Within DFT (r2SCAN), Ir₂VTiCa [I-4m2] (remark: metallic, and in good metals electrons carry most of the heat) is found to have a ratio of bulk modulus to shear modulus of 3.17, a v_l of 4.78 km s⁻¹, a transverse sound velocity of 2.25 km s⁻¹, an average elastic wave velocity v_m of 2.53 km s⁻¹, a Debye temperature of 284 K and a lower limit of lattice thermal conductivity of 0.73 W m⁻¹ K⁻¹.
Zn₉Rh₂Ca₃ [Immm] was studied in DFT (r2SCAN) (remark: metallic, and in good metals electrons carry most of the heat), where its ratio of bulk modulus to shear modulus equals 2.34, its v_l equals 4.26 km s⁻¹, its transverse sound velocity equals 2.22 km s⁻¹, its average elastic wave velocity v_m equals 2.49 km s⁻¹, its Debye temperature equals 284 K and its lower limit of lattice thermal conductivity equals 0.71 W m⁻¹ K⁻¹.
Within DFT (r2SCAN), Fe2As3S [Pm] (remark: metallic, and in good metals electrons carry most of the heat) is found to have a ratio of bulk modulus to shear modulus of 1.19, a v_l of 6.13 km s⁻¹, a transverse sound velocity of 3.86 km s⁻¹, an average elastic wave velocity v_m of 4.25 km s⁻¹, a Debye temperature of 513 K and a lower limit of lattice thermal conductivity of 1.3 W m⁻¹ K⁻¹.
Within DFT (r2SCAN), Ga₆PtSr [P4/mmm] (remark: metallic, and in good metals electrons carry most of the heat) is found to have a ratio of bulk modulus to shear modulus of 2.37, a v_l of 4.04 km s⁻¹, a transverse sound velocity of 2.10 km s⁻¹, an average elastic wave velocity v_m of 2.35 km s⁻¹, a Debye temperature of 260 K and a lower limit of lattice thermal conductivity of 0.63 W m⁻¹ K⁻¹.
In₂C₃N₆ [R-3c] was studied in DFT (r2SCAN), where its ratio of bulk modulus to shear modulus equals 2.69, its v_l equals 5.73 km s⁻¹, its transverse sound velocity equals 2.86 km s⁻¹, its average elastic wave velocity v_m equals 3.20 km s⁻¹, its Debye temperature equals 395 K and its lower limit of lattice thermal conductivity equals 1.1 W m⁻¹ K⁻¹.
FeN₄H₁₀S₂O₈ [P-1] was studied in r2SCAN+U+rVV10, where its ratio of bulk modulus to shear modulus equals 2.19, its v_l equals 5.43 km s⁻¹, its transverse sound velocity equals 2.89 km s⁻¹, its average elastic wave velocity v_m equals 3.23 km s⁻¹, its Debye temperature equals 471 K and its lower limit of lattice thermal conductivity equals 1.5 W m⁻¹ K⁻¹.
1,4-dichlorobenzene (C₆H₄Cl₂) [P2₁/c] was studied in r2SCAN+rVV10, where its ratio of bulk modulus to shear modulus equals 2.11, its v_l equals 3.29 km s⁻¹, its transverse sound velocity equals 1.77 km s⁻¹, its average elastic wave velocity v_m equals 1.98 km s⁻¹, its Debye temperature equals 256 K and its lower limit of lattice thermal conductivity equals 0.72 W m⁻¹ K⁻¹.
Within DFT (r2SCAN), 5H-CaAlSi [P-6m2] (remark: metallic, and in good metals electrons carry most of the heat) is found to have a ratio of bulk modulus to shear modulus of 1.38, a v_l of 6.99 km s⁻¹, a transverse sound velocity of 4.24 km s⁻¹, an average elastic wave velocity v_m of 4.69 km s⁻¹, a Debye temperature of 496 K and a lower limit of lattice thermal conductivity of 1.1 W m⁻¹ K⁻¹.
V5WRu2 [I4/mmm] was studied in DFT (r2SCAN) (remark: metallic, and in good metals electrons carry most of the heat), where its ratio of bulk modulus to shear modulus equals 2.50, its v_l equals 6.29 km s⁻¹, its transverse sound velocity equals 3.22 km s⁻¹, its average elastic wave velocity v_m equals 3.60 km s⁻¹, its Debye temperature equals 450 K and its lower limit of lattice thermal conductivity equals 1.2 W m⁻¹ K⁻¹.
Within DFT (r2SCAN), PtRuLaGe₂ [P4/nmm] (remark: metallic, and in good metals electrons carry most of the heat) is found to have a ratio of bulk modulus to shear modulus of 2.66, a v_l of 4.56 km s⁻¹, a transverse sound velocity of 2.28 km s⁻¹, an average elastic wave velocity v_m of 2.56 km s⁻¹, a Debye temperature of 286 K and a lower limit of lattice thermal conductivity of 0.71 W m⁻¹ K⁻¹.
NbTiSi [Pnma] was studied in DFT (r2SCAN) (remark: metallic, and in good metals electrons carry most of the heat), where its ratio of bulk modulus to shear modulus equals 1.97, its v_l equals 6.86 km s⁻¹, its transverse sound velocity equals 3.77 km s⁻¹, its average elastic wave velocity v_m equals 4.21 km s⁻¹, its Debye temperature equals 494 K and its lower limit of lattice thermal conductivity equals 1.2 W m⁻¹ K⁻¹.
Within DFT (r2SCAN), SbO₂F [Pnna] is found to have a ratio of bulk modulus to shear modulus of 2.15, a v_l of 4.43 km s⁻¹, a transverse sound velocity of 2.37 km s⁻¹, an average elastic wave velocity v_m of 2.65 km s⁻¹, a Debye temperature of 327 K and a lower limit of lattice thermal conductivity of 0.88 W m⁻¹ K⁻¹.
Within DFT (r2SCAN), SnMgCaO₄ [Imma] is found to have a ratio of bulk modulus to shear modulus of 3.18, a v_l of 6.41 km s⁻¹, a transverse sound velocity of 3.02 km s⁻¹, an average elastic wave velocity v_m of 3.40 km s⁻¹, a Debye temperature of 430 K and a lower limit of lattice thermal conductivity of 1.2 W m⁻¹ K⁻¹.
Within DFT (r2SCAN), ordered CaIn₀.₅Ga₀.₅ [P4/mmm] (remark: metallic, and in good metals electrons carry most of the heat) is found to have a ratio of bulk modulus to shear modulus of 1.60, a v_l of 4.18 km s⁻¹, a transverse sound velocity of 2.44 km s⁻¹, an average elastic wave velocity v_m of 2.71 km s⁻¹, a Debye temperature of 271 K and a lower limit of lattice thermal conductivity of 0.57 W m⁻¹ K⁻¹.
Within DFT (r2SCAN), BaLa₂IrO₈ [P2/m] is found to have a ratio of bulk modulus to shear modulus of 2.24, a v_l of 5.08 km s⁻¹, a transverse sound velocity of 2.69 km s⁻¹, an average elastic wave velocity v_m of 3.01 km s⁻¹, a Debye temperature of 374 K and a lower limit of lattice thermal conductivity of 1.0 W m⁻¹ K⁻¹.
Within DFT (r2SCAN), Ba3Pd4Al2 [C2/m] (remark: metallic, and in good metals electrons carry most of the heat) is found to have a ratio of bulk modulus to shear modulus of 2.81, a v_l of 3.23 km s⁻¹, a transverse sound velocity of 1.59 km s⁻¹, an average elastic wave velocity v_m of 1.78 km s⁻¹, a Debye temperature of 179 K and a lower limit of lattice thermal conductivity of 0.41 W m⁻¹ K⁻¹.
TiZnSiO₅ [Cc] was studied in DFT (r2SCAN), where its ratio of bulk modulus to shear modulus equals 2.25, its v_l equals 7.36 km s⁻¹, its transverse sound velocity equals 3.89 km s⁻¹, its average elastic wave velocity v_m equals 4.34 km s⁻¹, its Debye temperature equals 569 K and its lower limit of lattice thermal conductivity equals 1.6 W m⁻¹ K⁻¹.
Within r2SCAN+rVV10, TcH₃C₂O₂Cl₂ [P-1] is found to have a ratio of bulk modulus to shear modulus of 1.49, a v_l of 3.07 km s⁻¹, a transverse sound velocity of 1.83 km s⁻¹, an average elastic wave velocity v_m of 2.03 km s⁻¹, a Debye temperature of 254 K and a lower limit of lattice thermal conductivity of 0.67 W m⁻¹ K⁻¹.
Cu₂Ag₃F₇ [I4/mmm] was studied in DFT (r2SCAN), where its ratio of bulk modulus to shear modulus equals 7.66, its v_l equals 3.97 km s⁻¹, its transverse sound velocity equals 1.33 km s⁻¹, its average elastic wave velocity v_m equals 1.51 km s⁻¹, its Debye temperature equals 191 K and its lower limit of lattice thermal conductivity equals 0.67 W m⁻¹ K⁻¹.
Ag₂Ca₂Ba [Cmc2₁] was studied in DFT (r2SCAN) (remark: metallic, and in good metals electrons carry most of the heat), where its ratio of bulk modulus to shear modulus equals 2.99, its v_l equals 2.98 km s⁻¹, its transverse sound velocity equals 1.44 km s⁻¹, its average elastic wave velocity v_m equals 1.61 km s⁻¹, its Debye temperature equals 149 K and its lower limit of lattice thermal conductivity equals 0.31 W m⁻¹ K⁻¹.
InKTe₂ [I4/mcm] was studied in r2SCAN+rVV10, where its ratio of bulk modulus to shear modulus equals 1.55, its v_l equals 2.84 km s⁻¹, its transverse sound velocity equals 1.67 km s⁻¹, its average elastic wave velocity v_m equals 1.85 km s⁻¹, its Debye temperature equals 170 K and its lower limit of lattice thermal conductivity equals 0.33 W m⁻¹ K⁻¹.
Within r2SCAN+U, V₂P₃O₁₂ [P-1] is found to have a ratio of bulk modulus to shear modulus of 1.34, a v_l of 6.41 km s⁻¹, a transverse sound velocity of 3.92 km s⁻¹, an average elastic wave velocity v_m of 4.33 km s⁻¹, a Debye temperature of 553 K and a lower limit of lattice thermal conductivity of 1.5 W m⁻¹ K⁻¹.
Zr₅Sb₃ [Pnma] was studied in DFT (r2SCAN) (remark: metallic, and in good metals electrons carry most of the heat), where its ratio of bulk modulus to shear modulus equals 2.46, its v_l equals 4.84 km s⁻¹, its transverse sound velocity equals 2.49 km s⁻¹, its average elastic wave velocity v_m equals 2.79 km s⁻¹, its Debye temperature equals 293 K and its lower limit of lattice thermal conductivity equals 0.68 W m⁻¹ K⁻¹.
C10H14N2O8P2Zn2 [P21/c] was studied in r2SCAN+rVV10, where its ratio of bulk modulus to shear modulus equals 2.98, its v_l equals 3.98 km s⁻¹, its transverse sound velocity equals 1.91 km s⁻¹, its average elastic wave velocity v_m equals 2.15 km s⁻¹, its Debye temperature equals 296 K and its lower limit of lattice thermal conductivity equals 0.92 W m⁻¹ K⁻¹.